{"formula": "RbMgInBr6", "sg": "P312", "xc": "HSE06", "bulk modulus K [GPa]": 14}
{"formula": "tetragonal MgN4Y2Zr", "sg": "I-42m", "xc": "PBE0", "bulk modulus K [GPa]": 121}
{"formula": "tetragonal Au2Ti3", "sg": "I4/mmm", "xc": "PBEsol", "bulk modulus K [GPa]": 148}
{"formula": "tetragonal Mn3Ta2Ti", "sg": "P4/mmm", "xc": "PBEsol", "bulk modulus K [GPa]": 234}
{"formula": "orthorhombic Lu2MgO4", "sg": "Imma", "xc": "PET-OMAD-S (machine-learned potential)", "bulk modulus K [GPa]": 94}
{"formula": "tetragonal RuV2", "sg": "I4/mmm", "xc": "PBEsol", "bulk modulus K [GPa]": 257}
{"formula": "tetragonal AlNbO4", "sg": "I4_1md", "xc": "PBEsol", "bulk modulus K [GPa]": 220}
{"formula": "tetragonal CdRh5", "sg": "P4/mmm", "xc": "PET-OMAD-S (machine-learned potential)", "bulk modulus K [GPa]": 236}